Calculated properties

At the r²SCANh level, Li₅GaS₄ (space group P3₁21, No. 152) shows a calculated band gap of 3.5 eV.

According to r²SCAN, ScGa₂N₃ (space group R3m, No. 160) (no spin) has a volume of 12 Å³/atom.

At the r²SCAN level, a (112)-oriented surface of TlAlTe₂ (space group I4̄2d, No. 122) shows a surface energy of 0.3 J/m2.

According to r²SCAN, Zr₃Ti₃Cr₆Ge₅Si (space group P6̄2m, No. 189) has a bulk modulus of 125 GPa.

At the r²SCAN level, FeAgAl₂ (space group P4/nmm, No. 129) shows a formation energy of -0.2 eV/atom.

According to r²SCAN, Sc₇N (space group Cmc2₁, No. 36) (remark: the magnetic order is undecided) has a net magnetic moment of 0.7 μB/atom.

At the r²SCAN+DMFT at 600 K with a fixed double counting level, zinc-blende iron mononitride (space group F4̄3m, No. 216) (double counting: fixed, bands: r2scan, kelvin: 600) shows a magnetic ions' share of the states at the poorer edge of the gap by DMFT, taken as 0 if there is no gap or a wide band sets it of 0.00 %.

At the r²SCAN+U level, K₂CuCl₄ (space group P4₂/mnm, No. 136) shows a largest altermagnetic splitting of 0.09 eV, a mean altermagnetic splitting of 0.020 eV and a lead of the best altermagnetic order over the best other of 2.1 meV per magnetic atom.

At the r²SCAN level, Li6O2(O2) (space group P2/m) shows a volume of 8 Å³/atom.

At the r²SCAN+rVV10 level, PdAl₂O₄ (palladium aluminate) (space group P2/m, No. 10) shows a net magnetic moment of 0.0 μB/atom.

At the r²SCAN level, RhTe3 (space group Pnnm) shows a shear modulus of 37 GPa and a Young's modulus of 93 GPa.

At the r²SCAN level, a (130)-oriented surface of KCuWS₄ (space group I4̄, No. 82) (remark: may be polar) shows a surface energy of 0.2 J/m2.